According to GGA-PBEsol, AlSc3 in Pm-3m, cubic has a ΔH_f of -0.26 eV/atom. At the vdW-DF-cx level, the (010) surface plane of baddeleyite (ZrO2) (5.2 Å thick film) shows an E_vac − E_CBM of 1.30 eV. When ZrO2 (phase not stated) is measured, the electron affinity is 2.5 eV. At the GGA-PBE level, the (11-20) surface plane of Nb2CO in P-6m2, hexagonal (4.5 Å thick film) shows a density of states within about 0.2 eV of the Fermi energy of 0.872 states/eV per atom. At the HSE06@PBE level, the (001) surface plane of alpha-LiFeO2-type InLiO2 (9.3 Å thick film) shows an E_vac − E_CBM of 3.91 eV. At the vdW-DF-cx level, a 2D sheet of GaAlN2 shows an E_vac − E_CBM of 2.66 eV. At the SevenNet-l3i5 (machine-learned potential) level, a neutral As vacancy (site 4 of 5) in Ga5Al2P2As5 in Cm (42-atom cell, from the pure elements) shows an E_f of 2.60 eV. At the PBE+D3(BJ) level, Sb2STe2 in R3m, rhombohedral shows a lowest q = 0 optical phonon frequency ν_opt (minus sign if imaginary) of 51.76 cm⁻¹. At the GGA-PBEsol level, the (110) surface plane of Sn4PbTe5 in I4/mmm, tetragonal (9.7 Å thick film) shows a calculated band-gap energy of 0.40 eV. At the HSE06 hybrid DFT level, the (101) surface plane of γ-SnF2 in P41212, tetragonal (8.6 Å thick film) shows a calculated minimum direct energy gap of 4.695 eV. According to r2SCAN meta-GGA, PbBaSO5 in Cm, monoclinic has a directionally averaged hole effective mass (harmonic mean) of 2.216 m_e. At the vdW-DF-cx level, AlScN2 in Cm, monoclinic (remark: doubtful: it includes the strain energy of another functional's geometry) shows a ΔH_f of -1.92 eV/atom. At the MACE-MPA-0 (machine-learned potential) level, the (001) surface of VO2(B) in C2/m (12.3 Å film) shows a γ_surf of 0.55 J m-2. At the optB86b-vdW level, a 2D sheet of CdI2-type HfS2 (thickness of 2 layers) shows an ionization potential of 6.49 eV. According to GGA-PBEsol, a substitutional B impurity at the C site (site 5 of 5) in TaSi4C5 in P3m1, trigonal (1 of 20 replaced) (remark: doubtful) has a density of states within about 0.4 eV of the Fermi energy of 0.180 states/eV per atom. At the GGA-PBE level, a substitutional Zn impurity at the Al site in AlGa3PAs3 in P1, triclinic (1 of 4 replaced) shows a lattice parameter along the a axis of 4.009 angstrom, a unit cell dimension b of 6.966 angstrom, a c of 6.954 angstrom, an average bond length at the dopant site (4 nearest neighbors) of 2.435 angstrom and a lattice volume change on a per-atom basis of -0.204 %. According to GGA-PBE, rutile IrO2 has a ΔH_f of -0.78 eV/atom. Experimentally, it has a formation enthalpy of -241.5 kJ/mol (298 K). According to GGA-PBEsol, Na4SiGeO6 in Cm, monoclinic has a volume of 13.4 Å³/atom. At the r2SCAN meta-GGA level, a substitutional C impurity at the P site in HgNa4P2 in R-3m, rhombohedral (1 of 8 replaced) shows a net magnetic moment of the simulation cell (spin only) of 1 Bohr magnetons and a largest single-site spin moment (m_max) of 0.468 Bohr magnetons. According to GGA-PBE, the (10-10) surface plane of Mg6S3Te2Se in P31m, trigonal (6.4 Å thick film) has an E_vac − E_CBM of 3.21 eV. At the GGA-PBEsol level, the (11-20) surface plane of BeGePAs in R3m, rhombohedral (5.6 Å thick film) shows a density of states within about 0.2 eV of the Fermi energy of 0.268 states/eV per atom. At the GGA-PBEsol level, MgZnO2 in P-4m2 shows a lattice parameter along the a axis of 3.250 angstrom and a c of 4.485 angstrom. According to GGA-PBEsol, a neutral N self-interstitial in ScInN2 in Cm, monoclinic (calculated in a cell of 36 atoms) has a calculated ε(lowest unoccupied) − ε(highest occupied) of 0.286 eV. At the PET-OMat-S (machine-learned potential) level, the (110) surface plane of B2 MnNi in Pm-3m, cubic (10.1 Å thick film) shows a γ_surf of 1.79 J m-2. According to optB88-vdW, a substitutional Ir impurity at the Ni site in ε-FeSi-type NiSi (1 of 16 replaced) (remark: doubtful: it includes the strain energy of another functional's geometry) has a substitutional energy of -0.43 eV.